Computed values

With r2SCAN ΔSCF on r2SCAN+rVV10 geometries, we obtain for a Hf atom (in Br2HHfO; bonded to O and 2 Br, and to 3 O of the surface) of the adsorbed product of the step O-HfBr3* + H2O → O-HfBr2(OH)* + HBr (earlier: HfBr4 binds at O-H and loses Br as HBr) on hydroxylated monoclinic HfO2(-111), with 2.3 terminal OH and 2.3 bridging OH per nm² (coverage 0.76 per nm²) (remark: not checked against measurements; the product may have lower forms; less sure for a transition metal in a compound) a Hf 4f7/2 BE shift due to final-state effects, referenced to Hf with 4 bonded Br neighbors in HfBr$_{4}$ vapor of -0.77 eV.